DFT results

According to HSE, rhombohedral MnNiF6 in R-3 has a calculated largest spacing between adjacent energy levels near the Fermi level of 3.563 eV, a calculated HOMO-LUMO energy gap ΔEHL of 3.563 eV and a largest local spin magnetic moment μ_spin of 2.946 Bohr magnetons.

At the GW (G₀W₀@r²SCAN) level, the Pt_Ge defect in alpha-quartz germanium dioxide (site fraction 1/9) shows a calculated largest spacing between adjacent energy levels near the Fermi level of 2.861 eV and a calculated HOMO-LUMO energy gap ΔEHL of 2.861 eV. When undoped GeO2 (hexagonal, quartz type, P3121) is measured, the band gap is 6.6 eV.

According to r²SCAN0, the S_O defect (next to 4 La) in orthorhombic La2SnO5 in Pbam (site fraction 1/20) has a calculated largest spacing between adjacent energy levels near the Fermi level of 3.974 eV and a calculated HOMO-LUMO energy gap ΔEHL of 3.974 eV.

At the r²SCAN level, monoclinic Ga3Al2P5 in C2 shows a calculated largest spacing between adjacent energy levels near the Fermi level of 1.911 eV and a calculated HOMO-LUMO energy gap ΔEHL of 1.911 eV.

According to GGA-PBEsol, the K_Cs defect in tetragonal CsF2 in I4/mmm (site fraction 1/18) has a calculated largest spacing between adjacent energy levels near the Fermi level of 1.798 eV and a calculated HOMO-LUMO energy gap ΔEHL of 1.798 eV.

At the HSE level, the Mo_Pt defect in tetragonal platinum(II) sulfide (site fraction 1/16) (remark: doubtful: the cell's symmetry or starting geometry may have kept it from a lower structure) shows a calculated largest spacing between adjacent energy levels near the Fermi level of 0.423 eV, a calculated HOMO-LUMO energy gap ΔEHL of 0.423 eV, a net spin magnetic moment per cell of 0.000 Bohr magnetons and a largest local spin magnetic moment μ_spin of 0.002 Bohr magnetons. Experimentally, PtS (tetragonal, B17, P42/mmc) has a band gap of 0.64 eV (polycrystal, thermal gap, p-type).

At the HSE level, Bi substituting for Sn in Sn3PtS7Te in R3m (1 in 6) shows a calculated largest spacing between adjacent energy levels near the Fermi level of 0.526 eV and a calculated HOMO-LUMO energy gap ΔEHL of 0.000 eV.

At the SCAN level, trigonal RbNaPtF6 in P312 shows a calculated largest spacing between adjacent energy levels near the Fermi level of 3.457 eV and a calculated HOMO-LUMO energy gap ΔEHL of 3.457 eV.

According to HSE, Cd substituting for Al (site 1 of 2) in ScInAl2N4 in Pmm2 (1 in 8) (remark: doubtful: the moment doesn't fit the electron count, so bands are partly filled on this k-mesh) has a calculated largest spacing between adjacent energy levels near the Fermi level of 1.455 eV, a calculated HOMO-LUMO energy gap ΔEHL of 0.000 eV, a net spin magnetic moment per cell of 0.750 Bohr magnetons and a largest local spin magnetic moment μ_spin of 0.152 Bohr magnetons.

At the HSE level, monoclinic Mg3CdZn4O8 in C2 shows a calculated largest spacing between adjacent energy levels near the Fermi level of 3.214 eV and a calculated HOMO-LUMO energy gap ΔEHL of 3.214 eV.

According to HSE, the Fe_Ge defect in monoclinic strontium orthogermanate (Sr2GeO4) in P2_1/c (site fraction 1/4) (remark: doubtful) has a calculated largest spacing between adjacent energy levels near the Fermi level of 2.116 eV.

According to PBE0-1/3, the Sn_Bi defect in double perovskite Bi2MnNiO6 in P2_1/c (site fraction 1/8) has a calculated largest spacing between adjacent energy levels near the Fermi level of 3.457 eV, a calculated HOMO-LUMO energy gap ΔEHL of 3.457 eV, a net spin magnetic moment per cell of 21 Bohr magnetons and a largest local spin magnetic moment μ_spin of 3.515 Bohr magnetons.